Computed values

r2SCAN gives Sc4GeTe4 in C2/m a mass per unit volume of 5.21 g/cm^3, an energy above the lowest-energy combination of other phases of 4 meV/atom, a cohesive energy of 4.56 eV per atom and a density of states at the Fermi level of 0.07 per eV per atom.